First-principles data

r2SCAN run on IrSnYb (P-62m, #189) finished: calculated density = 12.86 g/cm^3, formation energy with respect to competing phases = 7 meV per atom, cohesive energy (E_coh) = 4.90 eV atom⁻¹, DOS at the Fermi level = 0.93 per eV per atom
r2SCAN run on RbClO3 (R3m) finished: calculated density = 3.24 g/cm^3, formation energy with respect to competing phases = 97 meV per atom, cohesive energy (E_coh) = 2.92 eV atom⁻¹; vs observed: density = 3.184 g/cm³ (293 K)
r2SCAN+rVV10 run on CaK₂Se₂ (P-3m1, #164) finished: calculated density = 2.98 g/cm^3, formation energy with respect to competing phases = 150 meV per atom, cohesive energy (E_coh) = 3.45 eV atom⁻¹
r2SCAN run on In₂LiRh (Fm-3m, #225) finished: calculated density = 8.35 g/cm^3, cohesive energy (E_coh) = 3.45 eV atom⁻¹, DOS at the Fermi level = 0.35 per eV per atom
r2SCAN run on ThB4 (P4/mbm) finished: calculated density = 8.42 g/cm^3, formation energy with respect to competing phases = -137 meV per atom, cohesive energy (E_coh) = 6.79 eV atom⁻¹, DOS at the Fermi level = 0.21 per eV per atom; vs observed: density = 8.45 g/cm³ (ThB4 type, theoretical, from lattice), cohesive energy = 6.38 eV per atom (tetragonal, atomization energy from thermochemical data at 298 K)
r2SCAN run on CsIn₃O₅ (Pnma, #62) finished: calculated density = 6.56 g/cm^3, cohesive energy (E_coh) = 4.25 eV atom⁻¹
r2SCAN run on B₃Co₂Fe₂P (P2₁/m, #11) finished: calculated density = 7.01 g/cm^3, formation energy with respect to competing phases = 107 meV per atom, cohesive energy (E_coh) = 5.32 eV atom⁻¹, DOS at the Fermi level = 0.36 per eV per atom
r2SCAN run on Pt₅SiSn (P4/mmm, #123) finished: calculated density = 16.72 g/cm^3, cohesive energy (E_coh) = 5.76 eV atom⁻¹, DOS at the Fermi level = 0.138 per eV per atom
r2SCAN run on Hf₂NbO₈Y (Cm, #8) finished: calculated density = 7.86 g/cm^3, cohesive energy (E_coh) = 7.42 eV atom⁻¹
r2SCAN run on LaPS (Pnma) finished: calculated density = 4.87 g/cm^3, cohesive energy (E_coh) = 5.26 eV atom⁻¹, DOS at the Fermi level = 0.005 per eV per atom
PBEsol run on Ga₂Ti₅V (P-4m2, #115) finished: calculated density = 5.86 g/cm^3, DOS at the Fermi level = 1.52 per eV per atom
r2SCAN run on PaMg2 (I4/mmm) finished: calculated density = 6.58 g/cm^3, cohesive energy (E_coh) = 3.10 eV atom⁻¹, DOS at the Fermi level = 1.174 per eV per atom